Computed values

HfS2 [R-3m] / HSE06 + spin-orbit coupling / S_a (undoped, 900 K) -494 μV/K / Seebeck coefficient S_c of the undoped material at 900 K 202 μV/K